{"compound": "ordered In0.4Ga0.6P0.4As0.6", "space_group": "#160", "method": "PET-OMAD-S (machine-learned potential)", "remark": "without LO-TO splitting", "highest-frequency Γ mode without LO–TO splitting [cm⁻¹]": 350}
{"compound": "Cs2LiAg3F6", "space_group": "C2", "system": "on the lattice of Cs2Na3LiF6", "method": "DFT (PBEsol)", "remark": "without LO-TO splitting", "highest-frequency Γ mode without LO–TO splitting [cm⁻¹]": 480}
{"compound": "CaRh2GaSi", "space_group": "#107", "system": "at 5 GPa", "method": "PET-MAD-S 1.6 (machine-learned potential)", "remark": "without LO-TO splitting", "highest-frequency Γ mode without LO–TO splitting [cm⁻¹]": 392}
{"compound": "VO (vanadium(II) oxide)", "space_group": "#129", "method": "DFT (PBEsol)", "remark": "without LO-TO splitting", "highest-frequency Γ mode without LO–TO splitting [cm⁻¹]": 486}
{"compound": "Sr3Ca3Pt3Ag2Au", "space_group": "#5", "system": "+2.4% biaxial strain in the (100) plane, other dimensions held", "method": "DFT (PBEsol)", "remark": "without LO-TO splitting", "highest-frequency Γ mode without LO–TO splitting [cm⁻¹]": 172}
{"compound": "CaCu2SiS4", "space_group": "#121", "system": "+0.8% uniaxial strain along [100]", "method": "DFT (r2SCAN)", "remark": "without LO-TO splitting", "highest-frequency Γ mode without LO–TO splitting [cm⁻¹]": 516}
{"compound": "Sc6N3S2O", "space_group": "#12", "method": "DFT (r2SCAN)", "remark": "without LO-TO splitting", "highest-frequency Γ mode without LO–TO splitting [cm⁻¹]": 505}
{"compound": "RbBeAs", "space_group": "#187", "method": "hybrid DFT (HSE06)", "remark": "without LO-TO splitting", "highest-frequency Γ mode without LO–TO splitting [cm⁻¹]": 538}
{"compound": "AgCd2AlS4", "space_group": "#121", "method": "DFT (PBEsol)", "remark": "without LO-TO splitting", "highest-frequency Γ mode without LO–TO splitting [cm⁻¹]": 422}
{"compound": "TaGe2 (tantalum digermanide)", "space_group": "#180", "method": "DFT (r2SCAN)", "remark": "without LO-TO splitting", "highest-frequency Γ mode without LO–TO splitting [cm⁻¹]": 250}
{"compound": "Al4Pb", "space_group": "#87", "method": "DFT (PBEsol)", "remark": "without LO-TO splitting", "highest-frequency Γ mode without LO–TO splitting [cm⁻¹]": 262}
{"compound": "Ga4AsBi3", "space_group": "#160", "method": "DFT (PBEsol)", "remark": "without LO-TO splitting", "highest-frequency Γ mode without LO–TO splitting [cm⁻¹]": 232}
{"compound": "NiCu2Zn3", "space_group": "#123", "method": "DFT (PBEsol)", "remark": "without LO-TO splitting", "highest-frequency Γ mode without LO–TO splitting [cm⁻¹]": 249}
{"compound": "SrCrF6", "space_group": "#166", "method": "DFT (r2SCAN)", "remark": "without LO-TO splitting", "highest-frequency Γ mode without LO–TO splitting [cm⁻¹]": 634}
{"compound": "TaMoInC", "space_group": "P-3m1", "method": "DFT (PBEsol)", "remark": "without LO-TO splitting", "highest-frequency Γ mode without LO–TO splitting [cm⁻¹]": 688}
{"compound": "K2TiTeO6", "space_group": "#225", "method": "SevenNet-0 (machine-learned potential)", "remark": "without LO-TO splitting", "highest-frequency Γ mode without LO–TO splitting [cm⁻¹]": 753}
{"compound": "Au2CdSnS4", "space_group": "#121", "method": "PBEsol+D3(BJ)", "remark": "without LO-TO splitting", "highest-frequency Γ mode without LO–TO splitting [cm⁻¹]": 332}
{"compound": "D022 VNi3", "system": "+1.5% biaxial strain in the (001) plane", "method": "DFT (PBEsol)", "remark": "without LO-TO splitting", "highest-frequency Γ mode without LO–TO splitting [cm⁻¹]": 265}
{"compound": "Cd2Zn4S3Se3", "space_group": "#156", "system": "-0.5% biaxial strain in the (10-10) plane", "method": "hybrid DFT (HSE06)", "remark": "without LO-TO splitting", "highest-frequency Γ mode without LO–TO splitting [cm⁻¹]": 326}
{"compound": "FeIn3", "space_group": "#136", "system": "on the lattice of RuIn3", "method": "DFT (r2SCAN)", "remark": "without LO-TO splitting", "highest-frequency Γ mode without LO–TO splitting [cm⁻¹]": 231}
{"compound": "SrCaAuSb", "space_group": "#216", "system": "+1.5% uniaxial strain along [100]", "method": "DFT (PBEsol)", "remark": "without LO-TO splitting", "highest-frequency Γ mode without LO–TO splitting [cm⁻¹]": 156}
{"compound": "LuO3", "space_group": "Cmcm", "system": "+2% biaxial strain in the (001) plane", "method": "DFT (r2SCAN)", "remark": "without LO-TO splitting", "highest-frequency Γ mode without LO–TO splitting [cm⁻¹]": 1180}
{"compound": "Ca2Os2Ge2C", "space_group": "C2/m", "method": "hybrid DFT (HSE06)", "remark": "without LO-TO splitting", "highest-frequency Γ mode without LO–TO splitting [cm⁻¹]": 933}
{"compound": "CrB-type scandium monosilicide", "method": "DFT (r2SCAN)", "remark": "without LO-TO splitting", "highest-frequency Γ mode without LO–TO splitting [cm⁻¹]": 394}